## interstitial O near the Al<sub>2</sub>O<sub>3</sub>/As-terminated In<sub>0.5</sub>Ga<sub>0.5</sub>As(001) interface, 0.2 Å into the In0.5Ga0.5As from interface 1, the upper As-terminated (001) face of In0.5Ga0.5As against Al2O3, bonded to 1 Al + 1 As at charge +2, bonded to 1 Al + 1 As at charge 0
hybrid DFT (HSE06) results
remark: one site in one model; one charge is only metastable; includes a wider rearrangement of the stack; this method missed its lab check; includes rebonding
vertical trap level above E<sub>V</sub> of In<sub>0.5</sub>Ga<sub>0.5</sub>As, charge state +1 → 0: 0.61 eV
lattice relaxation energy following the vertical +1 → 0 transition: 0.83 eV
offset ΔQ of the potential energy minima in the configuration coordinate diagram, +1/0: 8.4 amu^½ Å